{"formula": "CuNi", "sg": "P4/nmm", "case": "(110) surface, d_slab = 7.0 Å", "xc": "DFT (PBEsol)", "theoretical electronic band gap [eV]": 0.00}
{"formula": "Ga₂In₃P₃As₂", "sg": "Imm2", "case": "(100) surface, d_slab = 4.1 Å", "xc": "RPBE", "theoretical electronic band gap [eV]": 1.38}
{"formula": "InPt₂As", "sg": "Pmn2₁", "case": "(100) surface, d_slab = 7.4 Å", "xc": "r²SCAN+rVV10", "theoretical electronic band gap [eV]": 0.00}
{"formula": "AlInPAs", "sg": "Cm", "xc": "HSEsol", "theoretical electronic band gap [eV]": 1.53}
{"formula": "ZrHf₂SSe₅", "sg": "Cm", "xc": "HSE06@PBE", "theoretical electronic band gap [eV]": 1.08}
{"formula": "B3 zinc monoxide", "case": "(110) surface, d_slab = 11.3 Å", "xc": "r2SCAN meta-GGA", "theoretical electronic band gap [eV]": 1.47, "experiment": "bulk ZnO (zinc blende, F-43m): band gap 3.27 eV"}
{"formula": "Cu₆Ni", "case": "(001)-oriented film, thickness ≈ 8 Å, indexed as {311} in the underlying cubic cell, Au substituted for the outermost Cu", "xc": "WC", "theoretical electronic band gap [eV]": 0.00}
{"formula": "SnGeSi₄", "sg": "Cm", "case": "(010) surface, 8.0 Å film with H-terminated surfaces", "xc": "HSE06 hybrid DFT", "theoretical electronic band gap [eV]": 1.91}
{"formula": "diantimony triselenide", "sg": "Pnma", "case": "free-standing 2D crystal, 2 layers thick", "xc": "vdW-DF-cx", "theoretical electronic band gap [eV]": 0.72, "experiment": "bulk Sb2Se3 (orthorhombic, Pnma): band gap 1.2 eV"}
{"formula": "W2NbReS8", "case": "sheet", "xc": "DFT (PBE)", "theoretical electronic band gap [eV]": 1.78}
{"formula": "silver tetrachloroaluminate", "sg": "C2/m", "case": "free-standing 2D crystal, 1 ML", "xc": "PBE+D3(BJ)", "theoretical electronic band gap [eV]": 3.17}
{"formula": "SrFe2As2", "sg": "I4/mmm", "case": "(101) surface, 7.4 Å film", "xc": "DFT (PBEsol)", "theoretical electronic band gap [eV]": 0.00}
{"formula": "Al₃BNP₃", "sg": "Amm2", "xc": "DFT (PBEsol)", "theoretical electronic band gap [eV]": 0.00}
{"formula": "Na₃Cl₂Br", "sg": "P6̄m2", "case": "(112̄0) surface, d_slab = 8.0 Å", "xc": "PBE+D3(BJ)", "theoretical electronic band gap [eV]": 4.22}
{"formula": "ordered Hf₀.₂₅Zr₀.₇₅S₂", "sg": "C222", "xc": "r2SCAN meta-GGA", "theoretical electronic band gap [eV]": 0.70}
{"formula": "ordered CdS₀.₅Se₀.₅", "sg": "P3m1", "xc": "HSE06 hybrid DFT", "theoretical electronic band gap [eV]": 1.79}